| crystal | theory | remark | result |
|---|---|---|---|
| cubic SrPd$_{2}$(110) on top of cubic GaAs(110) | r2SCAN+rVV10 | this method failed a lab check: work of separation | separation work 1.67 J/m^2 |
| layered LiNbO$_{2}$(0001) on top of tetragonal Zr$_{3}$GeO$_{8}$(101) | r2SCAN+rVV10 | - | separation work 1.90 J/m^2; d$_{min}$ (film–substrate) 1.88 Å; interface dipole barrier -1.94 eV |